Simulation summary

trigonal W₂Re₂S₅Se₃ in P3m1, trigonal | vdW-DF-cx | DOS within ~0.4 eV of EF 0.436 states/eV per atom | spin polarisation near the Fermi level 6.05 % | maximum site-projected spin moment 0.161 μB
PtPb4 in Ccce, on the lattice of PtSn4 | revTPSS (remark: doubtful) | DOS within ~0.4 eV of EF 0.354 states/eV per atom
monoclinic GeSi₈C₃ in Cm, monoclinic, [001] axis strained by +2%, remaining dimensions unchanged | rev-vdW-DF2 | DOS within ~0.4 eV of EF 0.120 states/eV per atom
tetragonal vanadium(IV) oxide (VO₂) in I4/m, tetragonal | PBE | DOS within ~0.4 eV of EF 0.488 states/eV per atom | spin polarisation near the Fermi level 93.17 % | maximum site-projected spin moment 1.040 μB
monoclinic Ni₂AuAg in C2/m, monoclinic, antiferromagnetic order between adjacent (001) planes | PBE | DOS within ~0.4 eV of EF 1.176 states/eV per atom | maximum site-projected spin moment 0.000 μB | total energy minus that of the run with ferromagnetic starting moments 8.44 meV per Ni atom
TiSeTe in Pm, on the lattice of MoSeTe | PBE+D3(BJ) | DOS within ~0.4 eV of EF 0.460 states/eV per atom
klockmannite copper monoselenide, [0001] axis strained uniaxially by +2% | r2SCAN | DOS within ~0.4 eV of EF 0.315 states/eV per atom
hexagonal TaNb₅N₆ in P6̄2m, hexagonal, (0001) plane strained biaxially by +0.8% | r2SCAN | DOS within ~0.4 eV of EF 0.185 states/eV per atom
Hf5Zr3N8 in Cm | PBEsol | DOS within ~0.4 eV of EF 0.304 states/eV per atom
β-pyrochlore RbOs₂O₆, [001] axis strained uniaxially by -1.5% | PBEsol | DOS within ~0.4 eV of EF 0.612 states/eV per atom | strain energy Es 1.928 meV per atom | longitudinal stress in uniaxial tension (+) or compression (−) -2.639 GPa
orthorhombic MgNi₂P in Pnma, orthorhombic | revPBE | DOS within ~0.4 eV of EF 0.386 states/eV per atom
orthorhombic La₂Ni₅Cu₅ in Amm2, orthorhombic, (001) plane strained biaxially by -1.5% | PBE | DOS within ~0.4 eV of EF 0.539 states/eV per atom | strain energy Es 4.124 meV per atom | direction-averaged in-plane stress σip (positive for tension) -2.842 GPa
trigonal Hf₅NbN₆ in P3̄m1, trigonal, (0001) plane strained biaxially by -1% | PBE | DOS within ~0.4 eV of EF 0.320 states/eV per atom | strain energy Es 3.634 meV per atom | direction-averaged in-plane stress σip (positive for tension) -4.753 GPa
orthorhombic NiMn in Amm2, orthorhombic, 10 GPa | PBE | DOS within ~0.4 eV of EF 1.247 states/eV per atom | maximum site-projected spin moment 1.732 μB
monoclinic ordered W₀.₅Mo₀.₅Te₂ in Pm, monoclinic | optB88-vdW | DOS within ~0.4 eV of EF 0.316 states/eV per atom
Mn2Fe3Ni7 in Fmmm, -0.5% biaxial strain in the (001) plane | PBEsol | DOS within ~0.4 eV of EF 1.134 states/eV per atom | spin polarisation near the Fermi level -3.99 % | maximum site-projected spin moment 2.724 μB | strain energy Es 0.694 meV per atom | direction-averaged in-plane stress σip (positive for tension) -2.032 GPa